We ran r2SCAN on the barium plutonium niobium oxide Ba2PuNbO6 (#12) and found that its density is 7.49 g/cm³, its energy above competing phases is -21 meV/atom and its cohesive energy is 6.33 eV/atom.
When the lithium iron arsenide LiFe4As4 (#99) is calculated with r2SCAN, the formation energy is -0.1 eV per atom.
We ran r2SCAN+rVV10 on Sn16ICl8F55 (P4mm) and found that its bulk modulus is 28 GPa.
We ran r2SCAN on the tungsten cobalt silicide W2Co3Si (#63) (remark: the magnetic order is undecided) and found that its largest atomic moment is 0.75 μB, its magnetisation is 0.00 T, its size of the spin polarisation at Fermi level is 0.0 % and its lead of parallel spins over the best other order is -3 meV per magnetic atom.
When the manganese chromium bromide Mn2CrBr6 (#58) is calculated with r2SCAN+U+rVV10, the largest altermagnetic splitting is 0.30 eV, the mean altermagnetic splitting is 0.094 eV and the lead of the best altermagnetic order over the best other is 6.5 meV per magnetic atom.
We ran r2SCAN+U on YCrF6 (Fm-3m) and found that its volume is 17 Å³ per atom.
When the silver vanadium oxide Ag6V2O7 (#148) is calculated with HSE06, the theoretical least direct gap is 1.93 eV.
When RhPd3Cu4 (Im-3m) is calculated with r2SCAN, the magnetic moment is 0.1 μB per atom.
We ran Boltzmann equation in PET-MAD (on a structure that the potential relaxed and DFT didn't) on Ba5Te4Se (I4/m) (temperature: 300) and found that its free path beyond which half of the heat is carried at 300 K by the Boltzmann equation in a learned potential is 27.4 nm.
When the rubidium gold bromide Rb2AuBr4 (#10) is calculated with r2SCAN+rVV10, the density is 4.63 g/cm³, the energy above competing phases is 40 meV/atom and the cohesive energy is 2.84 eV/atom.
When the rhenium phosphide ReP (#198) is calculated with r2SCAN, the volume is 14 Å³ per atom.
When Mg2SbN3 (Aem2) is calculated with r2SCAN, the magnetic moment is 0.0 μB per atom.